{"compound": "amorphous SiO₂ surface with 4.1 OH groups per nm²", "system": "band of the O-H stretch of OH bonded to Si (2 modes per cell) at the reacting site before the step O-H* + Si(nPr)(OMe)3 → O-Si(OMe)3* + C3H8, in-plane cell area of 1.5 nm²", "method": "rev-vdW-DF2", "remark": "one small patch, and a learned potential made the glass", "mean length of the stretching bonds [Å]": 0.970}